formula & space group & functional & remark & energy of mixing from In2PAs and Al2PAs in the P-4m2 structure [meV/atom] \\
\hline
Al$_{3}$InP$_{2}$As$_{2}$ & Fmm2, orthorhombic & r2SCAN & doubtful: it includes the strain energy of another functional's geometry & 3.836 \\